Calculated properties

| crystal | space group | system | expt. | method | remark | result |
|---|---|---|---|---|---|---|
| Ac2HfN2Te2 | I4/mmm | - | - | mBEEF | - | effective mass of electrons 0.33 m₀ |
| Pb7SnS6Se2 | P2/m | under biaxial strain of +3% in the (100) plane, other dimensions fixed | - | PBEsol | doubtful: the gap is so narrow that the bands may be crossed or inverted | calculated bandgap 0.06 eV |
| AsSb2S4 | R-3m | - | - | rVV10 | - | formation energy per atom -0.21 eV per atom |
| Sc3BiN | Pm-3m | - | - | MS2 | - | V/N 18.2 Å^3/atom |
| CoIn4Cu5 | P3m1 | with the lattice vectors of CoAg4Cu5 | - | r2SCAN | - | avg. NN distance r_NN 2.556 Å; mean In-site bond distance (CN = 12) 2.854 Å |
| RhCo7 | P-6m2 | -1.2% (11-20) biaxial strain | - | HSE06 | - | net magnetic moment μ 1.82 μ_B/atom |
| PbRhF6 | R-3 | with the lattice vectors of SnRhF6 | - | r2SCAN | - | net magnetic moment μ 0.12 μ_B/atom |
| C16H14IN3S2 | P1 | 4.5 GPa | - | r2SCAN+D3(BJ)-ATM | - | calculated bandgap 2.56 eV |
| MgAgGaTe3 | Cm | - | - | PET-MAD-S 1.6 (machine-learned potential) | without LO-TO splitting | highest phonon wavenumber at q = 0 (without LO–TO splitting) 269 cm⁻¹ |
| ScPb2VO6 | P4/mmm | - | - | PET-OMat-S (machine-learned potential) | - | lowest optical phonon frequency at Γ (imaginary shown as negative) -411.5 cm⁻¹ |
| TiV2Fe | Immm | - | - | HSE06 | - | formation energy per atom 0.03 eV per atom |
| Zr2Hf2PtSe10 | P3m1 | +1.5% uniaxial strain along [11-20], other dimensions held | - | r2SCAN+rVV10 | - | strain energy per atom 2.119 meV atom⁻¹; uniaxial tensile stress (negative in compression) 1.886 GPa |
| Ba3SrCu4O8 | Cm | +2% (010) biaxial strain | - | r2SCAN | - | longest Cu bond length in the first coordination shell 2.001 Å; (010) out-of-plane strain -1.274 % |
| Cd3PCl3 | Pm | on the lattice of Cd3AsCl3 | - | PBEsol | - | Debye temperature derived from elastic moduli 160.0 K |
| WSi4C5 | P3m1 | - | - | HSE06 | doubtful: it includes the strain energy of another functional's geometry | formation energy per atom -0.03 eV per atom |
| Co2MgSi | Fm-3m | - | - | HSEsol | - | V/N 10.8 Å^3/atom |
| Ba2MnAl2O6 | R-3m | - | - | HSE06 | - | highest spin moment of any atom 4.549 μ_B |
| NaGaCl3Br | Cc | - | - | MACE-MPA-0 (machine-learned potential) | doubtful: it relaxed to a cell whose proportions differ from the given one's by over 8% | Γ-point frequency of the computational cell's topmost phonon branch 353.1 cm⁻¹; E − E(P1 ordering) -5.437 meV atom⁻¹ |
| Ta3Mo4 | I4/mmm | - | - | PET-OMat-S (machine-learned potential) | - | C44 60.23 GPa; Poisson's ratio (Voigt–Reuss–Hill average) 0.349; longitudinal wave velocity of the polycrystalline aggregate 5.006 km s⁻¹; aggregate shear-wave velocity V_S 2.408 km s⁻¹; Debye temperature derived from elastic moduli 315.4 K |
| Cd4MgHgSe4Te2 | Pmm2 | 4.5 GPa | - | HSE06 | - | calculated E_g (direct) 1.323 eV |
| RhPt2Cu4Ni | I4/mmm | -0.5% (001) biaxial strain | - | PET-OMat-S (machine-learned potential) | - | strain energy per atom 0.291 meV atom⁻¹; direction-averaged in-plane stress σ_ip (positive for tension) -0.722 GPa |
| ZrSe3 | P21/m | +1.5% shear strain between [010] and [100] | unstrained ZrSe3 (ZrSe3 type, P21/m): optical gap 1.25 eV | LDA | - | calculated bandgap 0.38 eV |
| Ti2VTe4 | P-1 | +0.8% (001) biaxial strain | - | PBEsol | - | net magnetic moment μ 0.00 μ_B/atom |
| Mg2Cr2O7 | C2/m | spins parallel | - | PBEsol | - | lattice parameter a 6.091 Å; cell length b 8.742 Å; cell length c 4.918 Å; ρ 3.414 g/cc; avg. NN distance r_NN 1.769 Å |